{"formula": "ZrRh₂Li", "sg": "P4/mmm, no. 123", "xc": "DFT-PBEsol", "C13 [GPa]": 134.0, "C33 [GPa]": 223.3, "C44 [GPa]": 72.41, "polycrystalline Poisson's ratio ν (Hill average)": 0.321, "longitudinal sound velocity v_l (polycrystalline) [km s⁻¹]": 5.277, "polycrystalline shear wave velocity [km s⁻¹]": 2.712}
{"formula": "ZrSn2S2Se4", "sg": "P3m1", "xc": "HSE06+D3(BJ)", "C13 [GPa]": 15.32, "C33 [GPa]": 45.28, "C44 [GPa]": 13.77, "polycrystalline Poisson's ratio ν (Hill average)": 0.237}
{"formula": "YInS₂", "sg": "R3̄m, no. 166", "xc": "DFT-PBEsol", "C13 [GPa]": 30.87, "C33 [GPa]": 93.13, "C44 [GPa]": 26.72, "polycrystalline Poisson's ratio ν (Hill average)": 0.260, "longitudinal sound velocity v_l (polycrystalline) [km s⁻¹]": 4.320, "polycrystalline shear wave velocity [km s⁻¹]": 2.460}
{"formula": "ScAgS2", "sg": "P3m1", "xc": "DFT-PBEsol", "C13 [GPa]": 64.84, "C33 [GPa]": 126.1, "C44 [GPa]": 13.88, "polycrystalline Poisson's ratio ν (Hill average)": 0.376, "longitudinal sound velocity v_l (polycrystalline) [km s⁻¹]": 4.924, "polycrystalline shear wave velocity [km s⁻¹]": 2.197}
{"formula": "InTi₂Mo", "sg": "P4/mmm, no. 123", "xc": "DFT-PBEsol", "C13 [GPa]": 101.3, "C33 [GPa]": 176.4, "C44 [GPa]": 56.40, "Drude plasma energy ħω_p averaged over directions [eV]": 3.834, "basal-plane Drude plasma energy ħω_p [eV]": 4.000, "Drude plasma energy ħω_p along the c axis [eV]": 3.478}
{"formula": "SrAgO₂", "sg": "P4/mmm, no. 123", "xc": "DFT-r2SCAN", "C13 [GPa]": 29.07, "C33 [GPa]": 142.0, "C44 [GPa]": 27.84, "polycrystalline Poisson's ratio ν (Hill average)": 0.283, "longitudinal sound velocity v_l (polycrystalline) [km s⁻¹]": 5.280, "polycrystalline shear wave velocity [km s⁻¹]": 2.904}
{"formula": "FeAuNi", "sg": "I4mm", "xc": "DFT-HSE06", "C13 [GPa]": 89.00, "C33 [GPa]": 167.0, "C44 [GPa]": 54.95, "largest atomic spin magnetic moment [Bohr magnetons]": 3.368, "polycrystalline Poisson's ratio ν (Hill average)": 0.326, "longitudinal sound velocity v_l (polycrystalline) [km s⁻¹]": 3.976}
{"formula": "B₃N₂P", "sg": "R32, no. 155", "xc": "rev-vdW-DF2", "C13 [GPa]": 10.78, "C33 [GPa]": 24.98, "C44 [GPa]": 1.69, "polycrystalline Poisson's ratio ν (Hill average)": 0.217}